DFT results

compound	symmetry	method	remark	energy of mixing from Ba4Tl3InAs4 and Ba4Tl3InBi4 in the Cm structure [meV/atom]
Ba4Tl3InBiAs3	No. 8	HSE06 hybrid DFT	doubtful: it includes the strain energy of another functional's geometry	10.80